Crystal & Space group & System & Theory & Remark & Quadrupolar coupling constant of ⁹¹Zr [MHz] & Quadrupolar asymmetry parameter ηQ \\
\hline
monoclinic ZrO2 & P21/c, #14 & H in an interstitial position, charge 0, spin 1/2, about C1 symmetry, nucleus: Zr with 7 O at 2.05 to 2.29 Å, 3.32 Å from the atom with the most spin & HSE & not checked against measurements; this charge is never the stable one & -21.6 & 0.38 \\